First-principles data

## the reaction CH3C(CH2)C(CH2)(CH3)O* → dmbd* + O* on Ru(10-11), dmbd: 2,3-dimethylbutadiene
harmonic transition-state theory on optB88-vdW//rev-vdW-DF2 results
remark: the same calculation in rev-vdW-DF2 missed its lab check on barriers
log10 of the forward rate coefficient in s⁻¹ at 200 °C: 9.0
log10 of the forward rate coefficient in s⁻¹ at 300 °C: 9.8
log10 of the forward rate coefficient in s⁻¹ at 400 °C: 10.3
log10 of the reverse rate constant in s⁻¹ at 300 °C, per site at unit coverages: -0.8